Calculated properties

formula; symmetry; method; result
ordered Ti2Ga0.5Al2.5; P4/m; DFT-r2SCAN; "unscreened plasma energy of free electrons 3.23 eV; least unscreened plasma energy over polarisations 3.03 eV; lowest plasmon 16.67 eV; sunlight absorbed by an opaque piece 44 %; daylight through a 10 nm film 24 %; width of hyperbolic range 0.00 eV"
titanium aluminium carbide 312 MAX phase; -; DFT-r2SCAN; "unscreened plasma energy of free electrons 3.32 eV; least unscreened plasma energy over polarisations 1.70 eV; sunlight absorbed by an opaque piece 49 %; daylight through a 10 nm film 27 %; mean interband ε2 from 800 to 2500 nm 26"
Mg2Ag3In; C2/c; DFT-r2SCAN; "unscreened plasma energy of free electrons 5.82 eV; least unscreened plasma energy over polarisations 5.25 eV; lowest plasmon 9.21 eV; plasmonic quality −ε1/ε2 at 633 nm 1.1; sunlight absorbed by an opaque piece 21 %; daylight through a 10 nm film 20 %"
ordered Hf0.5Ti2.5Zn2; P4/mmm; DFT-r2SCAN; "unscreened plasma energy of free electrons 2.37 eV; least unscreened plasma energy over polarisations 0.96 eV; lowest plasmon 15.63 eV; plasmonic quality −ε1/ε2 at 633 nm 0.11; sunlight absorbed by an opaque piece 43 %; daylight through a 10 nm film 23 %"
Rh3Ir2Pt; P4/mmm; DFT-r2SCAN; "unscreened plasma energy of free electrons 8.02 eV; least unscreened plasma energy over polarisations 7.12 eV; plasmonic quality −ε1/ε2 at 633 nm 0.90; sunlight absorbed by an opaque piece 18 %; daylight through a 10 nm film 10 %; width of hyperbolic range 0.00 eV"
Rh4Zn3In intermetallic; R-3m; DFT-r2SCAN; "unscreened plasma energy of free electrons 6.17 eV; lowest plasmon 18.46 eV; sunlight absorbed by an opaque piece 39 %; daylight through a 10 nm film 26 %; width of hyperbolic range 0.00 eV; mean interband ε2 from 800 to 2500 nm 15"
ScSe (scandium monoselenide); P6_3/mmc; DFT-r2SCAN; "unscreened plasma energy of free electrons 2.53 eV; least unscreened plasma energy over polarisations 1.78 eV; lowest plasmon 2.56 eV; width of clear window above plasmon 0.00 eV; plasmonic quality −ε1/ε2 at 633 nm 1.1; sunlight absorbed by an opaque piece 42 %"
NbNi3Zn2 intermetallic; P4/mmm; DFT-r2SCAN; "unscreened plasma energy of free electrons 5.08 eV; least unscreened plasma energy over polarisations 4.73 eV; lowest plasmon 14.12 eV; plasmonic quality −ε1/ε2 at 633 nm 0.44; sunlight absorbed by an opaque piece 37 %; daylight through a 10 nm film 26 %"
calcium platinum germanide Ca2PtGe; P2_1/m; DFT-r2SCAN; "unscreened plasma energy of free electrons 2.53 eV; least unscreened plasma energy over polarisations 1.05 eV; lowest plasmon 11.76 eV; plasmonic quality −ε1/ε2 at 633 nm 0.10; sunlight absorbed by an opaque piece 52 %; daylight through a 10 nm film 45 %"
niobium zinc gallium carbide Nb4ZnGaC2; P-6m2; DFT-r2SCAN; "unscreened plasma energy of free electrons 3.31 eV; least unscreened plasma energy over polarisations 1.88 eV; lowest plasmon 18.64 eV; sunlight absorbed by an opaque piece 46 %; daylight through a 10 nm film 27 %; width of hyperbolic range 0.00 eV"
Y4Ru2Pt intermetallic; R-3m; DFT-r2SCAN; "unscreened plasma energy of free electrons 3.33 eV; least unscreened plasma energy over polarisations 2.98 eV; lowest plasmon 11.04 eV; plasmonic quality −ε1/ε2 at 633 nm 0.38; sunlight absorbed by an opaque piece 41 %; daylight through a 10 nm film 30 %"
ScCo2Al intermetallic; Fm-3m; DFT-r2SCAN; "unscreened plasma energy of free electrons 3.25 eV; lowest plasmon 15.83 eV; sunlight absorbed by an opaque piece 48 %; daylight through a 10 nm film 25 %; mean interband ε2 from 800 to 2500 nm 23"